Computed values

tetragonal scheelite bismuth vanadium tetraoxide, vanadium-site W (W_V), substitution level 1/4 / PBEsol+SOC / cell spin magnetic moment 0.904 μB / largest on-site spin moment 0.307 μB / largest single-atom μ_orb (magnitude) 0.012 μB
potassium manganese trichloride (space group P-1), neutral Cl vacancy defect (Vac_Cl) (site 1 of 3), supercell of 30 atoms / r2SCAN meta-GGA / cell spin magnetic moment 1 μB / largest on-site spin moment 4.388 μB
Cs2CoSiO4 (space group Cmc21), Si-site vanadium, substitution level 1/4 / MGGAC / cell spin magnetic moment 11.01 μB / largest on-site spin moment 2.670 μB
β-SeO2 (space group Pmc21), Fe substituting for Se (site 1 of 2), 6.25% Fe / r²SCAN+rVV10 / cell spin magnetic moment 4 μB / largest on-site spin moment 2.940 μB
ilmenite-type LiNbO3 (space group R-3), Co substituting for Li, 25% Co / PBEsol+U / cell spin magnetic moment 2 μB / largest on-site spin moment 2.170 μB
Ba2LaRuO6 (space group R-3), Ca substituting for Ba, 1 in 6 / GGA-PBEsol (remark: not the ground state) / cell spin magnetic moment 9 μB / largest on-site spin moment 1.661 μB
ilmenite-type ZnGeO3 (space group R-3), Nb substituting for Zn, 1 in 8 / vdW-DF2 (remark: doubtful: the moment doesn't fit the electron count, so bands are partly filled on this k-mesh) / cell spin magnetic moment 2.485 μB / largest on-site spin moment 1.714 μB
K2LiSb (space group Cmcm), neutral K vacancy defect (Vac_K), supercell of 32 atoms / optPBE-vdW (remark: doubtful: the moment doesn't fit the electron count, so bands are partly filled on this k-mesh) / cell spin magnetic moment 0.748 μB / largest on-site spin moment 0.090 μB